Computed values

removal of one neutral oxygen atom from TeOBr2⁺ in vacuum to leave TeBr2⁺ by ωB97M-V//ωB97X-D3(BJ) (remark: not checked against measurements) => ΔE_diss(0 K) 2.08 eV
gas-phase dissociation GaMe2(NHtBu)⁺ → GaMe(NHtBu)⁺ + CH3 by ωB97M-V//ωB97X-D3(BJ) (remark: not checked against measurements) => ΔE_diss(0 K) 1.42 eV